Simulation summary

Task: estimate the r2SCAN+rVV10 result for the etch step *HfF5 + *O + HF(g) + HF(g) → *HfF5-F + *O-H + HF(g) (HF splitting its H-F bond over HfF5 and O, with a second HF as the proton's relay) on a-HfO2 surface, F surface density 6.7 nm⁻² (at a site where one Hf atom starts bonded to F at 1.89, F at 2.06, F at 2.09, F at 2.15, F at 2.16, O at 1.96 Å, 1.19 nm² cell) (remark: one patch of a glass that a learned potential made; one site of one small amorphous model; the surface is metastable, as it has a lower form).
Answer: r(Hf–F) for the newly formed bond, product 1.93 Å and r(O–H) for the newly formed bond, product 0.97 Å